First-principles data

At the PBEsol on HSE06 geometries level, a Pd atom occupying a Si lattice site in β-trisilicon tetranitride (P63/m, No. 176) (spin-3/2 center with charge -1, near-Cs symmetry) (remark: the ground state is unsure) shows a total spin-up minus spin-down population of the N atoms of 1.45 electrons, a total spin-up minus spin-down population of the Pd atoms of 1.38 electrons and a total spin-up minus spin-down population of the Si atoms of 0.18 electrons.
At the HSE level, Zn on Si's site next to interstitial Cr in diamond cubic Si (Fd-3m) (net spin 3 μB at charge +1 and 4 μB at charge 0) (remark: such barriers missed their lab check, and real ones can be far lower) shows a ΔE_b for e⁻ capture (Marcus), initial charge state +1 of 1.03 eV, a classical hole-capture energy barrier from the crossing of the configuration-coordinate curves, initial charge 0 of 0.29 eV and an E_b (Marcus), hole capture, q = 0 of 0.24 eV.